DFT results

LDA run on ZnCdGe₂O₆ (R3, rhombohedral) finished: hole effective mass (harmonic mean over directions) = 1.853 m₀
PBEsol run on Zn2InPN4 (Pmn21) (remark: doubtful) finished: hole effective mass (harmonic mean over directions) = 0.962 m₀
LDA run on Cd₅OS₄ (I-4m2, tetragonal) finished: hole effective mass (harmonic mean over directions) = 0.177 m₀
rVV10 run on Hf2S3Se (Pm) (remark: doubtful: two programs disagree under rVV10) finished: hole effective mass (harmonic mean over directions) = 0.430 m₀
r2SCAN run on Sb₃AsSe₈ (Cm, monoclinic) finished: hole effective mass (harmonic mean over directions) = 0.264 m₀
r2SCAN run on Ba8Zn4N4SbAs2P (Cm) (remark: doubtful) finished: hole effective mass (harmonic mean over directions) = 0.305 m₀
PBEsol run on MgC2 (C2/m) finished: hole effective mass (harmonic mean over directions) = 1.430 m₀
r2SCAN run on Cs₆BiSbTe₆ (R3m, rhombohedral) finished: hole effective mass (harmonic mean over directions) = 1.299 m₀, enthalpy of mixing ΔH_mix from the R3m end members Cs₃SbTe₃ and Cs₃BiTe₃ = 0.534 meV per atom
SCAN+rVV10 run on InGa₃TeSe₃ (Cm, monoclinic) finished: hole effective mass (harmonic mean over directions) = 0.298 m₀
r2SCAN+D3(BJ) run on RhBr3 (C2/m), sheet, 4 layers (remark: doubtful) finished: hole effective mass (harmonic mean over directions) = 1.480 m₀
PBEsol run on KIn₂ClBr₂ (I4/mmm, tetragonal) finished: hole effective mass (harmonic mean over directions) = 0.308 m₀, Hill-averaged shear modulus G_H = 7.02 GPa, Young's modulus (Voigt–Reuss–Hill average) = 18.90 GPa, C11 = 30.55 GPa, C12 = 23.69 GPa
PBEsol+D3 run on indium gallium selenide (InGaSe₂) (C2/m, monoclinic) finished: hole effective mass (harmonic mean over directions) = 0.215 m₀
optB88-vdW run on RbSnInCl6 (P312) (remark: doubtful) finished: hole effective mass (harmonic mean over directions) = 6.258 m₀
r2SCAN run on K₃NbO₂S₂ (Fmm2, orthorhombic) finished: hole effective mass (harmonic mean over directions) = 1.891 m₀
rev-vdW-DF2 run on ZrW2O8 (P-3m1) (remark: doubtful) finished: hole effective mass (harmonic mean over directions) = 3.375 m₀
rVV10 run on AsS₂ (C2, monoclinic), 2D sheet, thickness 1 layer finished: hole effective mass (harmonic mean over directions) = 0.475 m₀
PBEsol run on Sr₈Bi₃SbO₂ (Amm2, orthorhombic) finished: hole effective mass (harmonic mean over directions) = 0.205 m₀
PBEsol run on Y₄Cd₂MgZnAs₄O₄ (I-42m, tetragonal) finished: hole effective mass (harmonic mean over directions) = 0.378 m₀, Hill-averaged shear modulus G_H = 36.47 GPa, Young's modulus (Voigt–Reuss–Hill average) = 94.51 GPa, frequency of the highest optical mode at Γ in the computed cell = 538.8 cm⁻¹, enthalpy of mixing ΔH_mix from the P-4m2 end members Y₂CdZnAs₂O₂ and Y₂CdMgAs₂O₂ = 1.998 meV per atom, Hill-averaged Poisson ratio = 0.296
r2SCAN+D3(BJ) run on Bi₂Sb₄S₃Te₆ (Cm, monoclinic), 2D sheet, thickness 1 layer finished: hole effective mass (harmonic mean over directions) = 0.255 m₀
r2SCAN run on RbHI₂ (I4/mcm, tetragonal) finished: hole effective mass (harmonic mean over directions) = 0.882 m₀, Hill-averaged shear modulus G_H = 5.33 GPa, Young's modulus (Voigt–Reuss–Hill average) = 13.57 GPa, C11 = 19.88 GPa, C12 = 9.73 GPa, C13 = 5.85 GPa
r2SCAN+rVV10 run on aluminum telluride (Al₂Te₅) (Cmc2₁, orthorhombic) (remark: doubtful) finished: hole effective mass (harmonic mean over directions) = 0.518 m₀
TASK run on strontium yttrium lutetium fluoride (SrYLuF₈) (C2, monoclinic) (remark: doubtful) finished: hole effective mass (harmonic mean over directions) = 4.916 m₀
PBEsol run on mercury zinc telluride (HgZn₂Te₃) (Imm2, orthorhombic) finished: hole effective mass (harmonic mean over directions) = 0.105 m₀, Hill-averaged shear modulus G_H = 20.24 GPa, Young's modulus (Voigt–Reuss–Hill average) = 53.14 GPa, Hill-averaged Poisson ratio = 0.313, v_L (polycrystal) = 3.351 km/s
HLE16 run on PbMnBr4 (P2/m) finished: hole effective mass (harmonic mean over directions) = 1.201 m₀, largest atomic spin magnetic moment = 4.652 μB